HSE06 with spin–orbit coupling run on CsCu₃O₂ (cesium copper oxide) in P3̄m1, #164, electrons as charge carriers finished: Seebeck coefficient at 900 K (doping 1e+18 per cm³) = -715 μV/K, Seebeck coefficient at 900 K (doping 1e+19 per cm³) = -517 μV/K, Seebeck coefficient at 900 K (doping 1e+20 per cm³) = -322 μV/K, Seebeck coefficient at 900 K (doping 1e+21 per cm³) = -144 μV/K
HSE06 with spin–orbit coupling run on C₁₄H₈Ag₂N₈ in P1̄, #2, electrons as charge carriers finished: Seebeck coefficient at 900 K (doping 1e+18 per cm³) = -686 μV/K, Seebeck coefficient at 900 K (doping 1e+19 per cm³) = -488 μV/K, Seebeck coefficient at 900 K (doping 1e+20 per cm³) = -291 μV/K, Seebeck coefficient at 900 K (doping 1e+21 per cm³) = -100 μV/K
r²SCAN with spin–orbit coupling run on LiP₅ (lithium phosphide) in Pna2₁, #33, free holes finished: Seebeck coefficient at 900 K (doping 1e+18 per cm³) = 706 μV/K, Seebeck coefficient at 900 K (doping 1e+19 per cm³) = 509 μV/K, Seebeck coefficient at 900 K (doping 1e+20 per cm³) = 313 μV/K, Seebeck coefficient at 900 K (doping 1e+21 per cm³) = 135 μV/K
r²SCAN with spin–orbit coupling run on Cd₅OS₄ in I4̄m2, #119, electrons as charge carriers finished: Seebeck coefficient at 900 K (doping 1e+18 per cm³) = -400 μV/K, Seebeck coefficient at 900 K (doping 1e+19 per cm³) = -212 μV/K, Seebeck coefficient at 900 K (doping 1e+20 per cm³) = -75 μV/K
r²SCAN with spin–orbit coupling run on CdSeO₄·H₂O in P2₁/c, #14, electrons as charge carriers finished: Seebeck coefficient at 900 K (doping 1e+18 per cm³) = -531 μV/K, Seebeck coefficient at 900 K (doping 1e+19 per cm³) = -334 μV/K, Seebeck coefficient at 900 K (doping 1e+20 per cm³) = -153 μV/K
r²SCAN with spin–orbit coupling run on kilchoanite (Ca₃Si₂O₇), free holes (remark: The holes are so heavy that they may hop rather than move in bands, which the calculation assumes) finished: Seebeck coefficient at 900 K (doping 1e+18 per cm³) = 848 μV/K, Seebeck coefficient at 900 K (doping 1e+19 per cm³) = 650 μV/K, Seebeck coefficient at 900 K (doping 1e+20 per cm³) = 451 μV/K, Seebeck coefficient at 900 K (doping 1e+21 per cm³) = 254 μV/K
HSE06 with spin–orbit coupling run on NaNbO₃ (sodium niobium oxide) in R3c, #161, free holes finished: Seebeck coefficient at 900 K (doping 1e+18 per cm³) = 891 μV/K, Seebeck coefficient at 900 K (doping 1e+19 per cm³) = 693 μV/K, Seebeck coefficient at 900 K (doping 1e+20 per cm³) = 494 μV/K, Seebeck coefficient at 900 K (doping 1e+21 per cm³) = 294 μV/K
r²SCAN with spin–orbit coupling run on BaAu₂SiSe₃S in P1, #1, free holes (remark: The undoped crystal's own electrons and holes change the coefficient by 10 μV/K or more up to 10¹⁸ per cm³ at 900 K, and the second set's often at heavier doping and lower temperature too. Those values hang on the gap, and on giving electrons and holes the same relaxation time. r2SCAN usually makes a gap too narrow. HSE06 gives these bands a gap of 1.41 eV) finished: Seebeck coefficient at 900 K (doping 1e+18 per cm³) = 546 μV/K, Seebeck coefficient at 900 K (doping 1e+19 per cm³) = 361 μV/K, Seebeck coefficient at 900 K (doping 1e+20 per cm³) = 174 μV/K, Seebeck coefficient at 900 K (doping 1e+21 per cm³) = 50 μV/K
HSE06 with spin–orbit coupling run on Sr₄Ta₂O₉ (strontium tantalum oxide) in P6₃/m, #176, electrons as charge carriers finished: Seebeck coefficient at 900 K (doping 1e+18 per cm³) = -644 μV/K, Seebeck coefficient at 900 K (doping 1e+19 per cm³) = -447 μV/K, Seebeck coefficient at 900 K (doping 1e+20 per cm³) = -256 μV/K, Seebeck coefficient at 900 K (doping 1e+21 per cm³) = -100 μV/K
r²SCAN with spin–orbit coupling run on AgInF4 in P21/c, electrons finished: Seebeck coefficient at 900 K (doping 1e+18 per cm³) = -535 μV/K, Seebeck coefficient at 900 K (doping 1e+19 per cm³) = -343 μV/K, Seebeck coefficient at 900 K (doping 1e+20 per cm³) = -160 μV/K
r²SCAN with spin–orbit coupling run on InAlTe2 in I4/mcm, holes (remark: The undoped crystal's own electrons and holes change the coefficient by 10 μV/K or more up to 10¹⁹ per cm³ at 300 K, up to 10¹⁹ at 600 K and up to 10²⁰ at 900 K, and the second set's often at heavier doping and lower temperature too. Those values hang on the gap, and on giving electrons and holes the same relaxation time. r2SCAN usually makes a gap too narrow. HSE06 gives these bands a gap of 0.18 eV) finished: Seebeck coefficient at 900 K (doping 1e+18 per cm³) = 17 μV/K, Seebeck coefficient at 900 K (doping 1e+19 per cm³) = 41 μV/K, Seebeck coefficient at 900 K (doping 1e+20 per cm³) = 140 μV/K, Seebeck coefficient at 900 K (doping 1e+21 per cm³) = 50 μV/K
HSE06 with spin–orbit coupling run on MgP4 in P21/c, electrons finished: Seebeck coefficient at 900 K (doping 1e+18 per cm³) = -612 μV/K, Seebeck coefficient at 900 K (doping 1e+19 per cm³) = -419 μV/K, Seebeck coefficient at 900 K (doping 1e+20 per cm³) = -227 μV/K, Seebeck coefficient at 900 K (doping 1e+21 per cm³) = -66 μV/K